Computed values

Task: estimate the harmonic transition-state theory on optB88-vdW//rev-vdW-DF2 result for the reaction Al(CH3CH(CH2)CH3)(CH2CHCH2)* → Al(CH2CHCH2)* + CH3CH(CH2)CH3* on Al/Co-terminated CoAl(110) (remark: the same calculation in rev-vdW-DF2 missed its lab check on barriers).
Answer: log10 of the rate constant of the forward reaction in s⁻¹ at 200 °C 0.4, log10 of the rate constant of the forward reaction in s⁻¹ at 300 °C 2.4, log10 of the rate constant of the forward reaction in s⁻¹ at 400 °C 3.8 and log10 of the reverse reaction rate per site in s⁻¹ at unit coverages and 300 °C 4.9

Q: What does RPBE-D3//r2SCAN+rVV10 give for WF6 adsorbed on bare monoclinic HfO2(-111) (coverage 0.76 per nm², reacted: split into WF5 (on Hf and O) and F (on Hf), 1 W-F bond opened) (remark: not checked against measurements; other products may be lower)?
A: The E_ads for reactive adsorption from the gas phase (negative if exothermic) is -1.83 eV.

Q: What does DD-RSH-CAM give for a fluorine-on-oxygen substitution in B-niobium(V) oxide (on the 8f site with 2 Nb neighbours at a mean 1.94 Å) (remark: this method missed its lab check)?
A: The (+/0) thermodynamic transition level above the valence band edge is 4.27 eV and the (+/0) thermodynamic transition level below the conduction band edge is 0.70 eV.

Q: What does r2SCAN+rVV10 give for C impurity at the coincidence-matched Cu(111)/bilayer-graphene heterointerface (one solute atom per 0.66 nm², matched at 12:13 surface cells, rotated by 16.1°, graphene strained by -1.5% and -1.5%) (remark: not checked against measurements; an idealized interface, with no sites tried inside the graphene)?
A: The solute binding energy at the most stable site relative to an interstitial site in bulk Cu, negative if bound is -0.25 eV.

Q: What does transition-state theory on ωB97M-V//r2SCAN+rVV10 give for bis(cyclopentadienyl)dimethylhafnium adsorbed on AlN(0001) slab in which three of every four top aluminum atoms carry NH₂ and the fourth carries NH₃ (1.00 nm² cell, gas at 10 Pa) (remark: not checked against measurements; the polar slab has an unscreened field)?
A: The log10 of the equilibrium fractional coverage of the molecular (non-dissociated) precursor state at 250 °C, ignoring its reactions is -6.5.

Q: What does HSE06 give for polar orthorhombic (Pca21) Hf₀.₅Zr₀.₅O₂ with Ga on 12.5% of the cation sites and Ta on 12.5% of the cation sites (stress-free, one quasi-random Hf12Zr12Ga4Ta4O64 cell) (remark: the polar phase is strongly distorted)?
A: The mean static relative permittivity at constant strain is 33.3, the static dielectric constant along the long a axis at fixed strain is 18.7, the constant-strain static dielectric constant, b-axis component is 36.3 and the static k value along the polar c axis at fixed strain is 45.0.

Task: estimate the rev-vdW-DF2 result for the reaction CN* → C* + N* on Si-terminated C54-TiSi2(111) (remark: not checked against measurements; the surface itself rearranges).
Answer: energy of reaction with all species adsorbed separately -1.22 eV

Task: estimate the r2SCAN+rVV10//rev-vdW-DF2 result for CH3NCH2 adsorbed on Si-terminated ZrSi2(021) (axes c < a < b) (remark: the same calculation in rev-vdW-DF2 missed its lab check).
Answer: E_ads (negative if bound) -1.98 eV and ΔEf (vs. CH₄(g), NH₃(g), H₂(g)) 1.51 eV

Task: estimate the binary-encounter-Bethe (BEB) theory on Hartree-Fock orbitals with an ωB97M-V threshold result for gaseous Ge(OH)2 (name: dihydroxogermanium) (remark: not checked against measurements).
Answer: total ionisation cross section σ_ion for 12 eV electrons 0.239 Å², total ionisation cross section σ_ion for 15 eV electrons 0.782 Å², total ionisation cross section σ_ion for 20 eV electrons 2.10 Å², total ionisation cross section σ_ion for 30 eV electrons 4.18 Å², total ionisation cross section σ_ion for 50 eV electrons 5.98 Å² and total ionisation cross section σ_ion for 70 eV electrons 6.48 Å²

Q: What does r2SCAN+rVV10 give for the reaction Si-Si + H2O → Si-OH + H-Si of one molecule with one Si-Si bond in amorphous SiOₓ with x = 1.75 (modelled as Si40O70) (at one 2.32 Å bond picked for a low transition state and as typical, with the attacked Si bonded to 3 O and 1 Si, and the leaving Si to 3 O and 1 Si at angles of 103°, 111° and 119° to the bond) (remark: barely checked against measurements; the glass is a bond-switching model; other bonds change too; probably about 0.2 eV too low, to judge by coupled cluster on molecules)?
A: The saddle-point energy (isolated molecule + pristine glass taken as zero) is 1.52 eV and the activation energy Ea from the lowest-energy pre-reaction state at the bond is 2.05 eV.

Q: What does HSE06 give for a boron interstitial defect in sinoite (disilicon dinitride oxide) (remark: a lower state may be missing; the host's gap may be too narrow; this method missed its lab check)?
A: The (0/-) thermodynamic transition level above the valence band edge is 3.22 eV, the (0/-) thermodynamic transition level below the conduction band edge is 3.37 eV, the (-/2-) thermodynamic transition level above the valence band edge is 5.34 eV and the (-/2-) thermodynamic transition level below the conduction band edge is 1.25 eV.

Q: What does r2SCAN+rVV10 give for one Ar atom in amorphous SiN:H containing 20 at.% hydrogen (modeled as Si₄₄N₆₂H₂₆) (at one cell's bottleneck, in a ring of 7 Si and 7 N atoms, centred 1.12 Å from the nearest atom of the undisturbed glass, closest contact Ar to H 2.01 Å, at the transition state) (remark: the glass is a bond-switching model)?
A: The highest harmonic frequency from the guest-only partial Hessian is 280 cm-1 and the 2nd highest harmonic frequency of the guest (host atoms fixed) is 210 cm-1.

Q: What does PBEsol on r2SCAN+rVV10 geometries give for SrTiO₃ in the perovskite structure with 1 La and 1 N substituting for Sr and O, respectively, per 4 f.u. (lowest arrangement found, stress-free, space group P1, pseudocubic axes a ≤ b ≤ c) (remark: not checked against measurements)?
A: The mean Born effective charge Z*aa of Ti is 6.73 e, the average Born effective charge of Ti along the b axis is 6.73 e, the site-averaged BEC of Ti along c is 7.36 e, the mean Born effective charge Z*aa of O is -3.30 e, the average Born effective charge of O along the b axis is -3.30 e and the site-averaged BEC of O along c is -3.08 e.

Task: estimate the r2SCAN+rVV10 result for tetragonal-phase (P4mm) BaTiO₃(001) with SrO-terminated SrRuO₃(001) top and bottom contacts shorted together (17 cation planes thick, ending in TiO2, cubic perovskite SrRuO3 strained to fit the film, abrupt single-domain model, with Hf in place of all the outermost cations at its top interface, polarized away from the top interface, at the interface that the polarization points toward) (remark: not checked against measurements).
Answer: number of contacts per unit area between film Ti and electrode Sr atoms 25.4 per nm², shortest Ti(film)–Sr(electrode) distance 3.40 Å, average Ti(film)–Sr(electrode) contact distance 3.40 Å, number of contacts per unit area between film Ba and electrode Sr atoms 6.4 per nm², shortest Ba(film)–Sr(electrode) distance 3.97 Å and average Ba(film)–Sr(electrode) contact distance 3.97 Å

Q: What does r2SCAN ΔSCF on r2SCAN+rVV10 geometries give for an S atom (bonded to 2 H, and to Si of the surface) of intact adsorbed H2S on dehydrated a-SiO₂ surface carrying free OH groups (1.4 per nm²) alongside strained, exposed Si atoms (coverage 0.69 per nm²) (remark: not checked against measurements; one small patch, and a learned potential made the glass; the surface is metastable, as it has a lower form)?
A: The sulfur 2p3/2 core-electron binding energy shift (ΔCEBE) from S bonded to 2 H in gaseous H₂S is 1.53 eV, the initial-state S 2p3/2 chemical shift referenced to S bonded to 2 H atoms in the free H₂S molecule is 2.76 eV and the S 2p3/2 core-level shift minus its initial-state part, relative to S bonded to 2 H in gas-phase H₂S is -1.23 eV.

Q: What does transition-state theory on CCSD(T)//ωB97M-V give for the gas-phase reaction HfCl3(OiPr) → HfHCl3 + Me2CO (remark: not checked against measurements; the saddle lies below the separated products)?
A: The log10(k∞/s⁻¹) at 200 °C is -11.3, the log10(k∞/s⁻¹) at 300 °C is -6.1 and the log10(k∞/s⁻¹) at 400 °C is -3.3.